Computed values

Formula; System; Method; Remark; E(0/-2) − EV, with EV of amorphous InGaZn4O7 [eV]
zinc on the hafnium site near the interface of a-HfO2 on a-InGaZn4O7; site in the amorphous HfO2 film, 5.9 Å off interface 1, CN = 6 (O); TASK; "one site in one model; includes a wider rearrangement of the stack; involves a charge at which the stack's own anions bond to each other; not converged with the cell's size; the same calculation in HSE06 missed its lab check"; 0.86